First-principles data

Calculations on Al4 S1 Se1 Te2 (space group P3m1, #156) with PET-MAD-S 1.6+D3(BJ) (machine-learned potential) (remark: without LO-TO splitting) yield an ω$_{max}$(Γ) of 453 cm-1.
With PET-OMat-S (machine-learned potential), we obtain for TiY2Ge2 (space group P4/mbm) (remark: without LO-TO splitting) an ω$_{max}$(Γ) of 210 cm-1.
With PET-OMat-S (machine-learned potential), we obtain for MoN$_{5}$Ti$_{3}$Zr (space group R3m) (remark: without LO-TO splitting) an ω$_{max}$(Γ) of 563 cm-1.
Calculations on marcasite-type OsSb$_{2}$ (+2% [100] uniaxial strain) with PET-OMat-S (machine-learned potential) (remark: without LO-TO splitting) yield an ω$_{max}$(Γ) of 222 cm-1.